Calculated properties

Calculations on thermal ALD of Ru on Ru(0001) from Ru(cymene)(tmm), then O2, then H2 (doses: 10 Pa for 2 s then 100 Pa for 10 s then 100 Pa for 10 s, with 5 s purges, cymene: p-cymene, tmm: trimethylenemethane) with a mean-field microkinetic model on rev-vdW-DF2 (worse than guessing on published processes) (remark: this model missed its lab check; the model has no sink for the precursor's carbon, so any that stays limits growth; self-limited growth) yield a net Ru loading per cycle at T = 200 °C of 1.2 atoms/nm², a net Ru loading per cycle at T = 300 °C of 1.3 atoms/nm² and a net Ru loading per cycle at T = 400 °C of 1.3 atoms/nm².